crystal; space group; system; method; remark; result
Ni3In2S2 shandite; -; r2SCAN-relaxed structure; LAK + Boltzmann transport with a constant mean free path; not checked against measurements; "[ρ(B) − ρ(0)]/ρ(0) (orbital, B ⊥ J, mean of three axes, Bλ = 100 T nm) 2.4 %; [ρ(B) − ρ(0)]/ρ(0) (orbital, B ⊥ J, mean of three axes, Bλ = 1000 T nm) 53 %; orbital Δρ∥/ρ0 averaged over three axes at Bℓ = 100 T·nm 2.1 %; orbital Δρ∥/ρ0 averaged over three axes at Bℓ = 1000 T·nm 36 %"
calcium ruthenium germanide CaRu2Ge2; I4/mmm, No. 139; r2SCAN-relaxed structure; r2SCAN+SOC + Boltzmann transport with a constant mean free path; not checked against measurements; "[ρ(B) − ρ(0)]/ρ(0) (orbital, B ⊥ J, mean of three axes, Bλ = 100 T nm) 1.3 %; [ρ(B) − ρ(0)]/ρ(0) (orbital, B ⊥ J, mean of three axes, Bλ = 1000 T nm) 50 %; orbital Δρ∥/ρ0 averaged over three axes at Bℓ = 100 T·nm 0.55 %; orbital Δρ∥/ρ0 averaged over three axes at Bℓ = 1000 T·nm 9.9 %"
gaseous Al(OMe)3⁻; -; doublet, anion of: trimethoxoaluminium; ωB97X-D3(BJ); the ion is at best metastable; vibrational zero-point energy 3.378 eV
amorphous In-Ga-Zn oxide (In:Ga:Zn = 1:1:4); -; "O atom (bonded to 1 Ga and 2 Zn; 2.56 Å from the defect) at interstitial H (charge +1; as a hydroxyl; nearest metals Zn at 2.3 Å, Zn at 2.5 Å, Zn at 2.5 Å, In at 2.6 Å and Ga at 2.7 Å)"; r2SCAN meta-GGA; "such values missed their lab check; a learned potential made the glass"; "oxygen-17 quadrupolar coupling C_Q 5.23 MHz; quadrupolar asymmetry parameter ηQ 0.56"
reaction of H2O with GeH4 in water to give H2 and GeH3(OH); -; un-ionized molecules at 1 M in pure water, without explicit solvation; PBE0-D3(BJ)/SMD//B3LYP-D4; checked against only a few measurements; ΔG of reaction (25 °C) 7.2 kJ mol⁻¹
antipolar orthorhombic (Pbca) HfO2 doped with 6.25 cat.% Ti; -; polar-phase (001) in-plane lattice, ε∥ = +3%, this phase in its lowest-energy epitaxial orientation, single quasirandom Hf30Ti2O64 supercell; GGA-PBEsol; not checked against measurements; energy difference ΔE w.r.t. the monoclinic (m) film 106.8 meV per formula unit
amorphous Si36O75H6 cell representing SiO2 with one OH per six silicon atoms; -; reaction Si-O + H2O → Si-OH + H-O of one molecule with one Si-O bond, encounter complex before reaction at one typical 1.62 Å bond, first shell of attacked Si: 4 O, of departing O: 2 Si, angle at O 142°; r2SCAN+rVV10; the glass is a bond-switching model; "Si(attacked)–O(leaving) distance 1.62 angstrom; Si(attacked)–O(molecule) distance 3.93 angstrom; internuclear distance r from the transferred H to the O of the attacking molecule 0.97 angstrom; internuclear distance r from the migrating H to the leaving-group O 3.71 angstrom"
unsupported (001) nanosheet comprising 4 cationic layers of t-Hf0.5Zr0.5O2 (P42/nmc); -; top and bottom each with 2 replacement(s) of one O by 2 F per 26 Å² cell, alternating atomic layers of Hf and Zr, (hkl) in the 3.6 × 3.6 × 5.2 Å setting; LDA on r2SCAN+rVV10 geometries; not checked against measurements; total energy of the corresponding bulk phase relative to the bulk m-phase (P21/c) 84.5 meV per cation
AlH2Cl* on Al/Rh-terminated RhAl(110); -; -; optB88-vdW//rev-vdW-DF2; the same calculation in rev-vdW-DF2 missed its lab check; "adsorbate binding energy (negative = attractive) -2.94 eV; formation energy w.r.t. Al(s) + HCl(g) + H2(g) -3.33 eV"
In-Ga-Zn oxide (amorphous, 1:3:6 metal atomic ratio); -; "Zn atom (bonded to 4 O; 3.52 Å from the defect) at interstitial H (charge -1; as a hydroxyl; nearest metals Zn at 2.4 Å, Ga at 2.4 Å, Zn at 2.6 Å, Ga at 2.9 Å and Zn at 3.2 Å)"; LAK on r2SCAN geometries; "such values missed their lab check; a learned potential made the glass; it may ionize in a larger cell; metals trap two of the electrons, and in HSE06 such forms are almost never as stable as charge +1"; ⁶⁷Zn quadrupolar coupling constant C_Q 12.4 MHz
Al-Sc compound Al3Sc; Pm-3m, No. 221; C interstitial defect (C_{i}); GGA-PBEsol; not checked against measurements; "formation energy relative to the most stable C site in the extreme Al-rich limit, where a native defect has zero formation energy 0.00 eV; formation energy relative to the most stable C site in the extreme Sc-rich limit, where a native defect has zero formation energy 0.00 eV; formation energy above that of the most favorable C site, for chemical potentials at the middle of their allowed range 0.00 eV"
W_Si substitutional defect at the (112) symmetric [1-10]-tilt grain boundary in C11b MoSi2; -; most compressed Si substitutional site, solute coverage 1/0.82 nm⁻²; r2SCAN meta-GGA; not checked against measurements; segregation energy relative to a substitutional site in bulk MoSi2 (negative = favorable segregation) -0.61 eV
an antiparallel bilayer of PtS2 in AbC AcB stacking; -; at -4% biaxial strain, sites lettered from the bottom, anions in capitals; optB86b-vdW; "not checked against measurements; sensitive to the choice of valence shells"; vertical distance between the nearest atomic planes of adjacent layers 2.941 angstrom
gas-phase reaction InMe2(OCH2CF3) → InMe2 + OCH2CF3; -; -; ωB97M(2)//PBE0-D3(BJ); not checked against measurements; DH_298 (bond dissociation enthalpy) 368.0 kJ mol⁻¹
gas-phase dissociation MgHEt⁺ → MgH + C2H5⁺; -; -; ωB97M-V//ωB97X-D3(BJ); not checked against measurements; D(0 K) 2.46 eV
bare Co(0001) surface; -; reaction butanal → C4H7O* + H* (by C-H scission), supercell area of 0.84 nm²; r2SCAN+rVV10; this method missed its lab check on barriers; "activation energy from the adsorbed state 0.23 eV; TS energy relative to separated reactants -1.11 eV"
dissociative electron capture by gaseous ZrClBr3 to give ZrClBr2 + Br⁻; -; -; ωB97M-V//ωB97X-D3(BJ); not checked against measurements; thermochemical threshold Eth(0 K) 0.84 eV
Σ55 (756)[11-2] symmetric tilt grain boundary in bcc Nb; -; -; RPBE; "not checked against measurements; the work of separation may be too high"; ideal work of separation 3.26 J/m²
Al; Fm-3m, No. 225; pair of substitutional silicon (replacing aluminum) and interstitial hydrogen atoms, supercell of 108 sites, pair distance 2.25 Å, 4 shared host neighbours, H with 5 neighbouring Al; PBEsol on rescaled r2SCAN geometries; "not checked against measurements; takes r2SCAN's k-mesh correction, which is too large for this functional"; binding energy Eb (positive values indicate an attractive interaction) -0.105 eV
clean W(110) vs. a-Si3N4 bearing 4.3 NH2/nm² and 4.3 NH/nm²; -; "initial uptake of tetrakis(dimethylamido)hafnium after the inhibitor CF3COOH (100 Pa; a full layer wherever it stays), precursor pressure at the surface 10 Pa"; transition-state theory on r2SCAN+rVV10 (no better than guessing on published processes); "this method missed its lab check on sticking probabilities; first steps on ideal surfaces, not a film's selectivity; one patch of a glass that a learned potential made; the slab has a lower form; this approach missed its lab check on selectivity; uptake on Si3N4 is rough; uptake on W(110) is rough"; "base-10 logarithm of the uptake rate on W(110) relative to Si3N4 at 150 °C 17.3; base-10 logarithm of the uptake rate on W(110) relative to Si3N4 at 250 °C 15.9; base-10 logarithm of the uptake rate on W(110) relative to Si3N4 at 350 °C 14.9"
amorphous InGaZnO4; -; "In atom (bonded to 5 O; 3.72 Å from the defect) at an O vacancy holding one H (charge -1; as H on metal; the missing O was bonded to 1 Ga and 3 Zn; nearest metals Zn at 1.8 Å, Zn at 1.9 Å, Zn at 2.0 Å, Ga at 3.0 Å and In at 3.3 Å)"; HSE06 on r2SCAN geometries; "such values missed their lab check, which had only other elements; a learned potential made the glass; it may ionize in a larger cell; metals trap two of the electrons, and in HSE06 such forms are almost never as stable as charge +1; the sign means little, as η is near 1"; ¹¹⁵In nuclear quadrupole coupling constant (C_Q) 331 MHz
In-Ga-Zn oxide (amorphous, 5:1:6 metal atomic ratio); -; "In atom (neighbours O at 2.08, 2.12, 2.13, 2.18 and 2.20 Å; nearest metal Zn at 3.04 Å; 4.82 Å from the defect) at an O vacancy (charge +1; the missing O was bonded to 2 In and 2 Zn; nearest metals In at 2.0 Å, Zn at 2.1 Å, In at 2.2 Å, Zn at 2.6 Å and Ga at 3.6 Å)"; LAK on r2SCAN geometries; "a learned potential made the glass; this form is never the stable one in HSE06"; "l = 0 component of the spin population in the atom's PAW augmentation sphere 0.001 electrons; α minus β p-electron population in the atom's PAW sphere 0.001 electrons; d component of the site-projected spin magnetisation (PAW sphere) 0.000 electrons"
amorphous In-Ga-Zn oxide (In:Ga:Zn = 4:2:3); -; O atom (neighbours Zn at 2.02 Å (which has 4 O), In at 2.04 Å (5 O), Zn at 2.11 Å (5 O), In at 2.12 Å (6 O)), defect-free, quenched sample 1, 1 eV broadening, energy scale calibrated to ZnO's measured peak; r2SCAN with half a core hole; "not checked against measurements; a learned potential made the glass"; "X-ray absorption cross-section σ at O K-edge peak 1 of 5 0.76 Mb; absolute height of the 2nd of 5 peaks in the oxygen K-edge absorption spectrum 0.66 Mb; σ_abs at the 3rd of 5 O K-edge peaks 0.95 Mb; σ_peak (O K-edge, peak 4 of 5) 1.18 Mb; σ_peak (O K-edge, peak 5 of 5) 0.41 Mb"
bare W(110) surface; -; "reaction [CH2O]* + Mo(PhEt)2 → [CH2O]Mo(PhEt)* + PhEt (Mo(PhEt)2 = bis(ethylbenzene)molybdenum) at a full inhibitor layer of trimethoxy(propyl)silane (bound by Si(nPr)(OMe)3 → SiC5H13O2* + CH2O* + ½ H2; 2.0 per nm²), supercell area 1.48 nm², p_gas = 10 Pa"; transition-state theory on r2SCAN+rVV10; "not checked against measurements; from a constrained structure, not a true saddle; the true top may be higher; with estimated vibrations"; "log10(A / s⁻¹) for the reaction from the adsorbed state at 250 °C 11.6; log10 of the surface reaction rate constant relative to the adsorbed state, k in s⁻¹, T = 250 °C -8.6"